Computed values

## U2O3Br4 (C2/m)
r2SCAN+rVV10 results
mean Bader charge on uranium atoms: 2.67 e
mean Bader charge on oxygen atoms: -1.09 e
mean Bader charge on bromine atoms: -0.52 e